First-principles data

Compound, Case, Functional, Remark, Result
otherwise H-saturated Si(110) surface, "band of the bend of SiH bonded to three Si (4 modes per cell) beside the reacting site before the step SiH2Cl2(g) → SiHCl2* + H* (at two bonded surface atoms (bare Si and bare Si)), 1.3 nm² surface cell", DFT-PBEsol, not checked against measurements, infrared band strength per cell for out-of-plane polarisation 1.8 km/mol
a-InGaZnO₄ surface at a coverage of 6.9 OH/nm², "band of the bend of OH bonded to Ga and W (mixed with the symmetric Ga-O stretch of OH bonded to Ga and W; the 2nd highest in wavenumber of 3 such; one mode per cell) at the reacting site after the step O-WF5* + H2O → O-WF4(OH)* + HF (earlier: WF6 binds at O-H and loses F as HF), 1.2 nm² surface cell", rev-vdW-DF2, "not checked against measurements; one small patch, and a learned potential made the glass; the product may have lower forms", infrared band strength per cell for out-of-plane polarisation 3.8 km/mol
Ru(0001) (clean), "band of the umbrella of CH3 bonded to N (mixed with the antisymmetric deformation of CH3 bonded to N; 10 modes per cell) at the reacting site after the step Ta(NMe2)5 → Ta(NMe2)4* + NMe2*, 1.0 nm² surface cell", DFT-PBEsol, not checked against measurements; another conformer than in r2SCAN+rVV10; the product may have lower forms, infrared band strength per cell for out-of-plane polarisation 3.0 km/mol
clean Si₀.₅Ge₀.₅(001)-2×1, "band of the Si-Si stretch of SiH3 bonded to Si (mixed with the motion of the slab's own bonds; one mode per cell) at the reacting site after the step Si2H6(g) → Si2H5* + H* (at the two atoms of one dimer (bare Si and bare Si)), 2.5 nm² surface cell", r²SCAN+rVV10, not checked against measurements; the product may have lower forms, infrared band strength per cell for out-of-plane polarisation 0.0 km/mol
α-cristobalite SiO₂(101) surface with 4.9 single silanol groups per nm², "band of the symmetric N-H stretch of NH2 bonded to Hf (one mode per cell) at the reacting site after the step O-HfI3* + NH3 → O-HfI2(NH2)* + HI (earlier: HfI4 binds at O-H and loses I as HI), 1.6 nm² surface cell", rev-vdW-DF2, not checked against measurements; the product may have lower forms, infrared band strength per cell for out-of-plane polarisation 0.3 km/mol
TiN(111):O (full layer at next-N sites) with H on 1 in 3 O, "band of the O-H stretch of hydrogen-bonded OH bonded to three Ti (the higher in wavenumber of 2 such; one mode per cell) at the reacting site after the step O-H* + MoO2Cl2 → O-MoO2Cl* + HCl, 0.9 nm² surface cell", DFT-PBEsol, not checked against measurements; an idealized termination; the product may have lower forms, infrared band strength per cell for out-of-plane polarisation 9.6 km/mol
Rh(111) (clean), "band of the bend of SiH bonded to three Rh (2 modes per cell) at the reacting site after the step SiH2Cl* → SiH2* + Cl* (earlier: SiH2Cl2 dissociates at its bond to Cl), 1.0 nm² surface cell", DFT-PBEsol, not checked against measurements; the product may have lower forms, infrared band strength per cell for out-of-plane polarisation 0.4 km/mol
Ir(111) (clean), "band of the Ir-H stretch of IrH bonded to 9 Ir (one mode per cell) at the reacting site after the step H2O → OH* + H* (H2O dissociates at a bond to H), 1.0 nm² surface cell", rev-vdW-DF2, not checked against measurements; the product may have lower forms, infrared band strength per cell for out-of-plane polarisation 3.5 km/mol
amorphous Si3N4 with 4.3 NH2 and 4.3 NH per nm², "band of the symmetric N-H stretch of NH2 bonded to Si (the lower in wavenumber of 2 such; one mode per cell) at the reacting site after the step N-H* + SiMe3(NMe2) → N-SiMe3* + HNMe2, 1.2 nm² cell", rev-vdW-DF2, "not checked against measurements; one small patch, and a learned potential made the glass; the product may have lower forms", infrared band strength per cell for out-of-plane polarisation 0.8 km/mol
"Al₂O₃(0001) (α phase, bare surface)", "band of the Al-O stretch of O bonded to Al and Hf (one mode per cell) at the reacting site after the step HfCl3* → HfCl2* + Cl* (earlier: HfCl4 dissociates at its bond to Cl), 1.4 nm² surface cell", r²SCAN+rVV10, "not checked against measurements; other bonds also changed, which the equation doesn't show; the product may have lower forms; less sure, as it couples to atoms that were held", infrared band strength per cell for out-of-plane polarisation 67 km/mol
"AlN(10-10), with one OH on each top Al and one H on each top N", "band of the Hf-Cl stretch of Cl bonded to Hf (2 modes per cell) at the reacting site after the step O-H* + HfCl4 → O-HfCl3* + HCl, 0.9 nm² cell", DFT-PBEsol, "not checked against measurements; the product may have lower forms; less sure, as it couples to atoms that were held; rough, from few k-points", "infrared intensity per cell, sum of the two in-plane polarizations 150 km/mol"
Mo(110) (clean), "band of the torsion of CH3 bonded to three Mo (mixed with the rock of CH3 bonded to three Mo; one mode per cell) at the reacting site after the step AlMe2(OiPr) → AlMe(OiPr)* + Me*, 1.1 nm² surface cell", DFT-PBEsol, not checked against measurements; the product may have lower forms, infrared band strength per cell for out-of-plane polarisation 0.0 km/mol
hydroxylated (1̄11) surface of monoclinic HfO₂ with 2.3 terminal OH/nm² and 2.3 bridging OH/nm², "band of the C-F stretch of CF bonded to C and two F (one mode per cell) at the reacting site after the step OH* + CF3COOH → O2CCF3* + H2O, 1.3 nm² surface cell", DFT-PBEsol, not checked against measurements; the product may have lower forms, infrared band strength per cell for out-of-plane polarisation 100 km/mol
"fluorinated hexagonal La2O3(0001), with 15.0 F per nm²", "band of the symmetric La-F stretch of F bonded to two La (mixed with the antisymmetric La-F stretch of F bonded to four La; antisymmetric La-F stretch of F bonded to three La; one mode per cell), 1.2 nm² surface cell", rev-vdW-DF2, "not checked against measurements; one of several forms of this termination; less sure, as it couples to atoms that were held", infrared band strength per cell for out-of-plane polarisation 5.1 km/mol